DFT (r2SCAN) gives yttrium and tantalum co-doped o-HfO2 (Pbcn), dopant contents 6.25% Y and 6.25% Ta of cation sites (in-plane cell vectors of the polar phase's (001) plane scaled by -2% biaxial strain, own orientation of lowest energy, one special quasi-random Hf28Y2Ta2O64 cell) (remark: not checked against measurements) a total energy difference with respect to the Pca2_1 ferroelectric film of -18.0 meV per formula unit.
DFT (LDA) predicts that polar orthorhombic (Pca21) ZrO2 with La on 6.25% of the cation sites and Ta on 6.25% of the cation sites (in-plane cell vectors of the polar phase's (001) plane scaled by +2% biaxial strain, own orientation of lowest energy, one special quasi-random Zr28La2Ta2O64 cell) (remark: not checked against measurements) has a total energy difference with respect to the Pca2_1 ferroelectric film of -8.6 meV per formula unit.
DFT-PBEsol gives antipolar orthorhombic (Pbca) ZrO2 with Sc on 12.5% of the cation sites and compensating vacancies on 3.12% of the O sites (clamped to the polar phase's (001) plane at +2% biaxial strain, in its own lowest orientation, one quasi-random Zr28Sc4O62 cell) (remark: not checked against measurements; the polar phase is strongly distorted) a total energy difference with respect to the Pca2_1 ferroelectric film of -11.0 meV per formula unit.
r²SCAN+rVV10 predicts that monoclinic (P21/c) HfO2 with Be on 3.12% of the cation sites and compensating vacancies on 1.56% of the O sites (clamped to the polar phase's (111) plane at 0% biaxial strain, in its own lowest orientation, one quasi-random Hf31BeO63 cell) (remark: not checked against measurements; the monoclinic phase is strongly distorted) has a total energy difference with respect to the Pca2_1 ferroelectric film of 31.8 meV per formula unit.